At the r2SCAN on r2SCAN+rVV10 geometries level, a surface Ru atom (bonded to 9 Ru, and to O of the adsorbate; 1.2 Å below the adsorbate-free surface's top heavy atom) beside intact adsorbed MeCHO on Ru(0001)-(2×2) with 0.25 ML of O in hcp sites (adsorbed at a surface density of 0.99 × 10¹⁴ per cm²) shows a Bader charge of Ru (ground state) of 0.17 e and a Bader charge of Ru (with the core hole, counting its charge) of -0.13 e.